First-principles data

| compound | space group | system | functional | result |
|---|---|---|---|---|
| trigonal ordered BiTe0.5Se0.5 | P3m1 | (0001) in-plane biaxial strain of +2%, no out-of-plane cell relaxation | PBE+D3(BJ) | E_strained − E_unstrained 7.771 meV/atom; ⟨σ∥⟩ (tension positive) 1.910 GPa |
| rhombohedral CdHgSeTe | R3m | +1% [0001] uniaxial strain | LDA | E_strained − E_unstrained 0.562 meV/atom; σ (uniaxial, tension positive) 0.590 GPa |
| orthorhombic AgGaSSe | I212121 | under biaxial strain of -1% in the (001) plane | PET-MAD-S 1.6 (machine-learned potential) | E_strained − E_unstrained 0.787 meV/atom; ⟨σ∥⟩ (tension positive) -0.552 GPa |
| In2PAs | P-4m2 | +3% uniaxial strain along [100] | PBE+D3(BJ) | E_strained − E_unstrained 5.443 meV/atom; σ (uniaxial, tension positive) 2.130 GPa |
| kesterite-type CZTSe | - | under biaxial strain of -0.75% in the (001) plane | PBE+D3(BJ) | E_strained − E_unstrained 0.507 meV/atom; ⟨σ∥⟩ (tension positive) -0.453 GPa |
| trigonal Mg2O3Zn | P-3m1 | under biaxial strain of -2.4% in the (0001) plane | r2SCAN+D4 | E_strained − E_unstrained 14.19 meV/atom; ⟨σ∥⟩ (tension positive) -10.50 GPa |
| trigonal GaIn3Se2Te2 | P3m1 | under biaxial strain of +0.5% in the (0001) plane | PBE+D3(BJ) | E_strained − E_unstrained 0.300 meV/atom; ⟨σ∥⟩ (tension positive) 0.339 GPa |
| forsterite (magnesium orthosilicate) | - | +0.8% [100] uniaxial strain | rigid-ion Morse (force field) | E_strained − E_unstrained 0.295 meV/atom; σ (uniaxial, tension positive) 1.099 GPa |
| tetragonal Ba2O6PbZr | P4/mmm | (001) in-plane biaxial strain of +2.4%, no out-of-plane cell relaxation | SevenNet-l3i5 (machine-learned potential) | E_strained − E_unstrained 16.41 meV/atom; ⟨σ∥⟩ (tension positive) 6.440 GPa |
| AuCu3-type YSn3 | Pm-3m | -3.6% uniaxial strain along [111] | CHGNet 0.3.0 (machine-learned potential) | E_strained − E_unstrained -1.680 meV/atom; σ (uniaxial, tension positive) 0.489 GPa |
| trigonal Ge11Pb5 | P3m1 | under biaxial strain of +1% in the (0001) plane | r2SCAN | E_strained − E_unstrained 1.627 meV/atom; ⟨σ∥⟩ (tension positive) 1.052 GPa |
| tetragonal ordered Ge0.125Si0.875 | I-42m | (001) in-plane biaxial strain of -1.5%, no out-of-plane cell relaxation | SevenNet-0 (machine-learned potential) | E_strained − E_unstrained 6.197 meV/atom; ⟨σ∥⟩ (tension positive) -3.269 GPa |